Computed values

Compound & Space group & Theory & E_f [eV per atom] \\
\hline
ReNdBr & R-3m & rev-vdW-DF2 & -0.9 \\
NiGa4N5 & P-4m2 & DFT-r2SCAN & -0.4 \\
Bi2Mo5Ti2 & I4/mmm & rev-vdW-DF2 & -0.1 \\
Ba2PtAu2 & Cmce & DFT-r2SCAN & -0.7 \\
Mn5KGe3 & P4/mmm & DFT-r2SCAN & -0.1 \\
LuB3C3 & P63/mcm & DFT-r2SCAN & -0.3 \\
Ta4GeC2Sb2 & P63/mmc & DFT-r2SCAN & -0.4 \\
Ba3Hf2TaNbO12 & Cm & DFT-HSE06 & -3.2 \\
InNb2Ta7S2 & P4/mmm & DFT-r2SCAN & -0.4 \\
CdCuGeO4 & P4122 & DFT-HSE06 & -1.2 \\
Mn14CuS14At & I-4 & DFT-HSE06 & -1.1 \\
V2IrScO8 & Pnnm & r²SCAN+U & -2.4 \\
Sr19O22 & P4/mmm & DFT-r2SCAN & -2.7 \\
IrBi23O36 & P1 & DFT-r2SCAN & -1.2 \\
Ga3Si4S3 & P-3m1 & optB86b-vdW & -0.4 \\
Mo2Ca3O7 & Cmc21 & DFT-r2SCAN & -2.7 \\
YSr2S3 & P-3m1 & r²SCAN+rVV10 & -2.4 \\
Cr4Sb2O9 & C2/c & r²SCAN+U & -2.1 \\
Sc2ZrSiO12As2 & Imma & DFT-r2SCAN & -2.8 \\
MoVC2 & R-3m & DFT-r2SCAN & -0.2 \\
AlBeCo2 & Fm-3m & DFT-PBEsol & -0.4 \\
Pd10NiBi5Te7 & Cm & DFT-r2SCAN & -0.3 \\
Al2Sr2S5 & C2/c & DFT-HSE06 & -1.7 \\
Ir5Rh3 & P4/mmm & DFT-r2SCAN & 0.0 \\